DFT results

Calculations on monoclinic Ge2 Ni1 Y2 (C2/m, #12) with DFT (r2SCAN) yield a volume per atom of 19.7 Å³ per atom.
Calculations on orthorhombic Co3 S4 Tl2 (Ibam, #72) with r2SCAN+rVV10 yield a magnetization M of 0.00 μB/atom.
Calculations on trigonal Al2 H8 Mg1 (P-3m1, #164) with hybrid DFT (HSE06) yield a theoretical band gap of 5.75 eV.
Calculations on trigonal Be2 Eu1 Si2 Sr1 (P-3m1, #164) with DFT (r2SCAN) yield an incompressibility of 63 GPa.
With DFT (r2SCAN), we obtain for monoclinic Ca1 Li1 O4 Sb1 (P2/m, #10) a volume per atom of 12.8 Å³ per atom.
With r2SCAN+U, we obtain for cubic Ac1 Fe1 Mn1 O6 Sr1 (F-43m, #216) a volume per atom of 11.9 Å³ per atom.
Calculations on orthorhombic I2 Te1 (Pbca, #61) with r2SCAN+rVV10 yield an E_form of -0.05 eV atom⁻¹.
Calculations on orthorhombic Pt1 S2 Tl2 (Immm, #71) with r2SCAN+rVV10 yield a density of 9.29 g/cm³, a cohesive energy (E_coh) of 3.84 eV atom⁻¹ and a DOS at E_F of 0.075 per eV per atom.
With DFT (r2SCAN), we obtain for orthorhombic Nb1 Si1 V2 (Ama2, #40) a volume per atom of 14.1 Å³ per atom.
With DFT (r2SCAN), we obtain for NaSi (P-43n) a theoretical direct gap E_g^dir of 1.06 eV.
Calculations on rhombohedral Fe7 O12 (R-3, #148) with r2SCAN+U yield a highest magnetic moment on any atom of 3.94 μB, a μ_0M of 0.12 T, a magnitude of the spin polarisation of the Fermi-level density of states of 100 % and a lowest energy among non-FM spin configurations, referenced to FM of -188 meV per magnetic atom.
Calculations on hexagonal Be4 Nb1 Si1 (P-6m2, #187) with DFT (r2SCAN) yield a density of 4.16 g/cm³, a decomposition energy ΔE_d (compound minus competing phases) of 179 meV per atom, a cohesive energy (E_coh) of 4.50 eV atom⁻¹ and a DOS at E_F of 0.35 per eV per atom.